ThHfN2 (space group R-3m), (10-14) surface, slab: large by the study of adsorption in HSE06+D4 (starting from r2SCAN's structures) => HSE06+D4 adsorption energy of oxygen -1.995 eV
monoclinic AsInSe (space group #11) by r2SCAN+rVV10 => ρ 5.72 g/cm³, formation energy with respect to competing phases 27 meV/atom, energy of cohesion 3.23 eV/atom
orthorhombic CaGe₂Ni (space group #63) by DFT (r2SCAN) => formation enthalpy -0.57 eV/atom
cubic MgN₄Zr₃ (space group #221) by DFT (r2SCAN) => modulus of elasticity in shear 176 GPa, elastic modulus (E) 426 GPa
CaCu7P8N16 (space group I-4), (102) surface by DFT (r2SCAN) => specific surface energy 0.58 J/m²
orthorhombic Dy₃GaSe₂ (space group #71) by DFT (r2SCAN) => atomic volume 24.4 A^3/atom
CsCl-type LaIn (space group Pm-3m) by r2SCAN+rVV10 => Wulff shape elongation 1, degree of flatness of the equilibrium particle shape 1, largest {hkl} Wulff area fraction 50 %, weighted surface energy γ̄ (Wulff shape) 1.012 J/m², nanoparticle formation energy (size 5 nm) -0.403 eV/atom, equilibrium crystal shape (ECS) sphericity Ψ 0.96
K2ZnSnTe4 (space group I-42m) by r2SCAN+rVV10 => formation enthalpy -0.77 eV/atom
tetragonal GeSb₄SnZn₂ (space group #82) by derived from HSE06, and from the study of doping limits (r2SCAN, against HSE06's band edges) => doping-limit window width 0.84 eV
Ba4O3 (space group R-3m) by optB88-vdW => magnetic moment 0.00 μ_B/atom
monoclinic Ag₂GeHgS₂Se₂(001) slab (space group #5) by DFT (r2SCAN) => specific surface energy 0.28 J/m²
tetragonal CsNaTe (space group #129) by r2SCAN+rVV10 => bulk modulus B 18 GPa
monoclinic CaGd₂Te₄ (space group #10) by DFT (r2SCAN) => modulus of elasticity in shear 22 GPa, elastic modulus (E) 55 GPa
monoclinic N₄YZr₅ (space group #12), dilute limit of Cr doping by DFT (r2SCAN) => Cr solution energy E_sol 1.75 eV, E_sol(Cr) at the solubility limit 1.75 eV, lattice volume change per dissolved chromium atom -4.9 Å^3
triclinic O₃₂Pt₇S₈Zn (space group #2) by hybrid DFT (HSE06) => formation enthalpy -1.02 eV/atom
orthorhombic In₄LaPd(112) slab (space group #63) by DFT (r2SCAN) => specific surface energy 0.79 J/m²
tetragonal AsNiRh (space group #129) by DFT (r2SCAN) => ρ 10.01 g/cm³, formation energy with respect to competing phases -40 meV/atom, energy of cohesion 4.75 eV/atom, Fermi-level density of states 0.14 per eV per atom; vs expt.: density = 10.09 g/cm³ (zaccariniite)
hexagonal GST124 by the study of doping limits (r2SCAN+rVV10, against HSE06's band edges) => n-type doping limit (E_CBM − E_F) 0.48 eV, E_pin(p-type) − E_VBM -0.02 eV
monoclinic Cu₃InO₆ (space group #12) by DFT (r2SCAN) => ρ 5.48 g/cm³, formation energy with respect to competing phases 141 meV/atom, energy of cohesion 3.90 eV/atom
AcAu2Cd4 (space group P42/mnm) by DFT (r2SCAN) => modulus of elasticity in shear 20 GPa, elastic modulus (E) 56 GPa
NiAgSn2 (space group P-3m1), (02-21) surface, no spin by r2SCAN+rVV10 => specific surface energy 1.25 J/m²
hexagonal Cu₇Ge(10-10) slab (space group #187) by DFT (r2SCAN) (remark: on the Cu side of (10−10), next to Cu) => kinetic barrier to dissociative adsorption of H₂ gas with the r2SCAN meta-GGA 0.4 eV, E_a(H₂* dissociation, r2SCAN) 0.47 eV, TS energy for H₂ bond scission calculated with the r2SCAN meta-GGA 0.40 eV, final-state energy for H₂ dissociation onto adjacent sites (r2SCAN) -0.54 eV
tetragonal HfN₄Zr₄(001) slab (space group #87) by DFT (r2SCAN) => E_ad of H using r²SCAN -0.69 eV
orthorhombic Cu₂GeMgSe₄ (space group #31) by DFT (r2SCAN) => atomic volume 22.6 A^3/atom
rhombohedral BTb (space group #166) by r2SCAN+rVV10 => atomic volume 17.0 A^3/atom
orthorhombic CaO₄Y₂ (space group #62) by DFT (r2SCAN) => formation enthalpy -3.62 eV/atom
BaAu2SiSe4 (space group C2221) by r2SCAN+rVV10 => formation enthalpy -0.85 eV/atom
monoclinic CdGa₂S₂Se₂(11-1) slab (space group #5) by DFT (r2SCAN) => specific surface energy 0.50 J/m²
cubic Ga₂In₆O₈Pt (space group #225) by DD-r2SCANH with spin-orbit coupling => DD-r2SCANH minimum direct gap minus fundamental gap 0.04 eV
Zn7Ni8FeO16 (space group R-3m) by r2SCAN+U => atomic volume 9.5 A^3/atom
monoclinic F₆₄GeH₁₆Na₁₆Pt₇ (space group #12) by DFT (r2SCAN) => atomic volume 11.3 A^3/atom
orthorhombic Er₅In₂Sb₂ (space group #64) by r2SCAN+rVV10 => ρ 8.91 g/cm³, formation energy with respect to competing phases -11 meV/atom, Fermi-level density of states 0.53 per eV per atom